Simulation summary

Within r²SCAN+rVV10, the band of the Si-O stretch of OH bonded to Si (mixed with the Si-O stretch of O bonded to Ru and Si; the higher in wavenumber of 2 such; one mode per cell) at the reacting site after the step O-H* + O-Ru(EtCp)* → (O)2Ru* + EtCpH (earlier: Ru(EtCp)(dmpd) binds at O-H and loses dmpd as Hdmpd; dmpd = 2,4-dimethylpentadienyl) on a-SiO2 with 4.1 surface OH sites per nm² (supercell cross-section 1.5 nm²) (remark: one small patch, and a learned potential made the glass; the product may have lower forms) is found to have a bond length averaged over the stretching bonds of 1.609 Å, a Cartesian harmonic force constant k coupling the two atoms along their bond of 30.1 eV/Å² and a contrib. of named motion to band of 66 %.